{"formula": "In15SbO24", "sg": "R3", "xc": "HSE06", "computed bandgap energy [eV]": 1.46}
{"formula": "Pd2SnGe", "sg": "P2_1/m", "xc": "r2SCAN", "shear modulus [GPa]": 40, "modulus of elasticity [GPa]": 107}
{"formula": "BaLaPd4GeSi3", "sg": "P4/nmm", "xc": "r2SCAN", "magnetization M [μB per atom]": 0.00}
{"formula": "Sr4Cu2ScInO6Se2", "sg": "P2_1/m", "xc": "r2SCAN", "volume per atom [Å^3/atom]": 16.6}
{"formula": "DyTm2Ru2GaGe2", "sg": "Cmcm", "xc": "r2SCAN", "crystal density [g/cc]": 9.67, "energy relative to the most stable decomposition products [meV atom⁻¹]": 54, "N(EF) [per eV per atom]": 0.50}
{"formula": "Zr5Sn2Si", "sg": "I4/mcm", "xc": "r2SCAN", "shear modulus [GPa]": 60, "modulus of elasticity [GPa]": 154}
{"formula": "L12 ZrRh3", "xc": "r2SCAN", "E_form [eV per atom]": -0.74}
{"formula": "Al8CO4N4", "sg": "P6_3mc", "xc": "r2SCAN", "volume per atom [Å^3/atom]": 10.2}
{"formula": "Ta9O21(AsO4)", "sg": "I-4", "xc": "an optimally tuned hybrid with spin-orbit coupling", "computed bandgap energy [eV]": 4.95}
{"formula": "ThRuTe", "sg": "F-43m", "xc": "r2SCAN", "shear modulus [GPa]": 42, "modulus of elasticity [GPa]": 113}
{"formula": "InGaO3", "sg": "Pna21", "xc": "HSE06", "HSE06 Fermi surface complexity factor for electrons": 1, "HSE06 conduction-band effective mass in the light-mass direction [m₀]": 0.24, "maximum eigenvalue of the electron effective mass tensor at the HSE06 level [m₀]": 0.25, "minimum vertical separation between the two lowest conduction bands near the CBM (HSE06) [eV]": 2.47, "assured Nv*K* for electrons (HSE06)": 1, "assured electron density-of-states effective mass (HSE06) [m₀]": 0.24}
{"formula": "chalcopyrite ZnSiSb2", "xc": "QSGW with the vertex", "Eg (QSGW with vertex corrections) [eV]": 1.27, "vertex-corrected QSGW direct band gap [eV]": 1.42}
{"formula": "InCl(211) surface", "sg": "I-42m", "xc": "r2SCAN+rVV10", "surface energy per unit area [J/m^2]": 0.27}
{"formula": "LaNiZn", "sg": "C2/m", "xc": "r2SCAN", "crystal density [g/cc]": 7.14, "energy relative to the most stable decomposition products [meV atom⁻¹]": -19, "E_coh [eV per atom]": 3.73, "N(EF) [per eV per atom]": 0.64}
{"formula": "YGe3", "sg": "Cmcm", "case": "(021) surface", "xc": "r2SCAN", "surface energy per unit area [J/m^2]": 0.86}
{"formula": "InGaTe2(100) surface", "sg": "C2/c", "xc": "DD-RSH-CAM, as a correction to r2SCAN+rVV10", "DD-RSH-CAM ionization potential [eV]": 4.92, "EA (DD-RSH-CAM) [eV]": 3.77}
{"formula": "Li2Si4O9", "sg": "Pmc2_1", "xc": "r2SCAN+rVV10", "crystal density [g/cc]": 2.48, "energy relative to the most stable decomposition products [meV atom⁻¹]": 12, "E_coh [eV per atom]": 6.11}
{"formula": "MgZn3Al4B4O16", "sg": "Pm", "xc": "r2SCAN", "crystal density [g/cc]": 4.26, "energy relative to the most stable decomposition products [meV atom⁻¹]": 34, "E_coh [eV per atom]": 5.91}
{"formula": "beta-HfMo2O8", "xc": "r2SCAN", "volume per atom [Å^3/atom]": 12.9}
{"formula": "AlGeTe", "sg": "R-3m", "xc": "r2SCAN+rVV10", "E_form [eV per atom]": -0.33}
{"formula": "Na2Se2O5", "sg": "P21/m", "xc": "r2SCAN", "bulk modulus [GPa]": 27}
{"formula": "AlTiAsO6", "sg": "P4_2nm", "xc": "HSE06", "magnetization M [μB per atom]": 0.00}
{"formula": "SrCaMgSi2O7", "sg": "Cmm2", "xc": "r2SCAN", "bulk modulus [GPa]": 95}
{"formula": "Si3B2N6", "sg": "I-43m", "xc": "HSE06", "computed min. direct gap [eV]": 5.11}